Computed values

With HSE06 on r2SCAN+rVV10 geometries, we obtain for w-AlN:Sc with Sc at 33.3% of cation sites (stress-free, single Al₃₂Sc₁₆N₄₈ special quasirandom structure, lowest-barrier path found without constraints for polarization reversal in 48 formula units) (remark: not checked against measurements) a ΔEsw (switching barrier) of 56.9 meV per formula unit.
With HSE06 on r2SCAN+rVV10 geometries, we obtain for polar orthorhombic (Pca21) HfO₂ with Al on 3.12% of the cation sites and Ta on 3.12% of the cation sites (fully relaxed at zero stress, one Hf₃₀AlTaO₆₄ special quasirandom structure, uniform switching path that exchanges the polar and spacer layers) (remark: not checked against measurements; may be too low, as this method's own top may lie elsewhere) a ΔEsw (switching barrier) of 25.6 meV per formula unit.
With r2SCAN+rVV10, we obtain for polar o-Hf₀.₅Zr₀.₅O₂ with 6.25% of the cations replaced by Ti (uniform switching with polar-spacer interchange, (001) film, ε_biax = -1%, one quasirandom Hf₁₅Zr₁₅Ti₂O₆₄ cell) (remark: not checked against measurements) a ΔEsw (switching barrier) of 64.2 meV per formula unit, a relative energy of the reversed state (initial state = 0, dopants not redistributed) of 0.1 meV per formula unit and a spontaneous polarisation along c, taken as half the switched charge of 57.6 μC/cm2.
Calculations on w-GaN:In with In at 33.3% of cation sites ((0001) film, +1% biaxial strain, one Ga₃₂In₁₆N₄₈ SQS, lowest-barrier unconstrained switching path found, 48 f.u.) with HSE06 on r2SCAN+rVV10 geometries (remark: not checked against measurements) yield a ΔEsw (switching barrier) of 95.0 meV per formula unit.
Calculations on w-GaN:Sc with Sc at 41.7% of cation sites ((0001) layer under equibiaxial strain of +3%, one Ga₂₈Sc₂₀N₄₈ special quasi-random cell, domain-wall-free polarity inversion through the h-BN-like layered structure) with r2SCAN+rVV10 (remark: not checked against measurements) yield a ΔEsw (switching barrier) of 117.1 meV per formula unit and a relative energy of the reversed state (initial state = 0, dopants not redistributed) of -1.3 meV per formula unit.
Calculations on Ba-doped polar orthorhombic ZrO₂ (Pca2₁) with Ba on 3.12% of cation sites and charge-compensating vacancies on 1.56% of O sites (ε = -1% (biaxial), (001) film, Zr₃₁BaO₆₃ SQS supercell, uniform P reversal, oxygen moving across the cation planes via a Pbcm structure) with HSE06 on r2SCAN+rVV10 geometries (remark: not checked against measurements) yield a ΔEsw (switching barrier) of 150.2 meV per formula unit.
With HSE06 on r2SCAN+rVV10 geometries, we obtain for polar orthorhombic (Pca21) HfO₂ with Sc on 12.5% of the cation sites and Nb on 12.5% of the cation sites (zero external stress, single Hf₂₄Sc₄Nb₄O₆₄ SQS cell, concerted ferroelectric switching via tetragonal geometry) (remark: not checked against measurements) a ΔEsw (switching barrier) of 65.5 meV per formula unit.
With HSE06 on r2SCAN+rVV10 geometries, we obtain for w-GaN with 50% Sc on the cation sublattice, ordered as complete columns parallel to c (Ga₂₄Sc₂₄N₄₈ cell relaxed to zero stress, spatially uniform P reversal passing through the layered hexagonal configuration) (remark: not checked against measurements) a ΔEsw (switching barrier) of 93.9 meV per formula unit.
Calculations on w-Ga₀.₇₅Sc₀.₂₅N:La with La at 8.33% of cation sites (stress-free, single Ga₃₂Sc₁₂La₄N₄₈ special quasirandom structure, lowest-barrier path found without constraints for polarization reversal in 48 formula units) with r2SCAN+rVV10 (remark: not checked against measurements) yield a ΔEsw (switching barrier) of 74.3 meV per formula unit.
Calculations on polar o-ZrO₂ with 6.25% of the cations replaced by Ti (zero external stress, single Zr₃₀Ti₂O₆₄ SQS cell, concerted ferroelectric switching via tetragonal geometry) with LDA (remark: not checked against measurements) yield a ΔEsw (switching barrier) of 38.3 meV per formula unit, a relative energy of the reversed state (initial state = 0, dopants not redistributed) of 2.4 meV per formula unit and a spontaneous polarisation along c, taken as half the switched charge of 56.8 μC/cm2.
Calculations on polar orthorhombic (Pca21) HfO2 with Al on 6.25% of the cation sites and Ta on 6.25% of the cation sites (stress-free, one quasi-random Hf28Al2Ta2O64 cell, uniform polarization reversal with the polar and spacer layers swapping roles) with r2SCAN (remark: not checked against measurements) yield a ΔEsw (switching barrier) of 27.2 meV per formula unit, a relative energy of the reversed state (initial state = 0, dopants not redistributed) of 9.4 meV per formula unit and a spontaneous polarisation along c, taken as half the switched charge of 46.0 μC/cm2.
With r2SCAN+rVV10, we obtain for polar orthorhombic (Pca21) ZrO2 with Al on 6.25% of the cation sites, Ge on 3.12% of the cation sites and compensating vacancies on 1.56% of the O sites (stress-free, one quasi-random Zr29Al2GeO63 cell, lowest unconstrained path found for polarization reversal in 32 formula units) (remark: not checked against measurements; the polar phase is strongly distorted; may be too low) a ΔEsw (switching barrier) of 78.1 meV per formula unit.